Computed values

According to EAM (force field), CoPt3Cu3Ni intermetallic (space group C2) (remark: doubtful: the cell and its end members may not have kept one structure) has a ΔE_mix vs. Imm2 CoPt3Ni4 and Imm2 CoPt3Cu4 of -0.517 meV/atom.